Pd2AgSe4 (space group Fd-3m), neutral Ag-on-Pd antisite, 56-atom cell, from the pure elements by MS2 (remark: doubtful: it includes the strain energy of another functional's geometry) => defect formation energy 1.10 eV
Zn7PdCa2 (space group No. 115), neutral Zn vacancy (site 5 of 5), 30-atom cell, chemical potentials of the pure elements by PET-OMat-S (machine-learned potential) => defect formation energy 0.67 eV
Ga6NiCa (space group No. 123), neutral Ga vacancy (9-fold site), 32-atom cell, chemical potentials of the pure elements by r2SCAN meta-GGA => defect formation energy 1.25 eV
AlCo5NbTi (space group No. 123), neutral Al-on-Co antisite (next to 8 Co and 4 Nb), 32-atom cell, chemical potentials of the pure elements by SOGGA11 (remark: doubtful: it includes the strain energy of another functional's geometry) => defect formation energy -0.66 eV
Cd5ZnS6 (space group Pm), neutral Cd vacancy (site 5 of 5), 24-atom cell, from the pure elements by r2SCAN+D3(BJ) (remark: doubtful: it includes the strain energy of another functional's geometry) => defect formation energy 4.53 eV
PdPtLa2P2 (space group No. 187), neutral interstitial H, 24-atom cell, chemical potentials of the pure elements by SG4 => defect formation energy 0.01 eV
Au8Pd3 (space group No. 12), neutral interstitial Au, 33-atom supercell, Au-rich conditions by vdW-DF2 (remark: doubtful: it includes the strain energy of another functional's geometry) => defect formation energy 7.01 eV
ZnV2N (space group No. 166), neutral N vacancy, 28-atom cell, chemical potentials of the pure elements by GGA-PBEsol => defect formation energy 3.32 eV
AgGeAsO5 (space group C2/c), neutral Ag vacancy, 32-atom cell, from the pure elements by HSE06 hybrid DFT (remark: doubtful: it includes the strain energy of another functional's geometry) => defect formation energy 1.49 eV
RuSeTe (space group P213), neutral Ru-on-Te antisite, 24-atom cell, from the pure elements by HSE06 hybrid DFT (remark: doubtful: it includes the strain energy of another functional's geometry) => defect formation energy 3.62 eV
MoWNb2Se8 (space group No. 187), neutral W-on-Nb antisite, 36-atom cell, chemical potentials of the pure elements by HSE06+D3(BJ) (remark: doubtful: it includes the strain energy of another functional's geometry) => defect formation energy 1.13 eV
Pd5NbMg4 (space group No. 123), neutral Nb vacancy, 40-atom cell, chemical potentials of the pure elements by DFT-LDA (remark: doubtful: it includes the strain energy of another functional's geometry) => defect formation energy 2.35 eV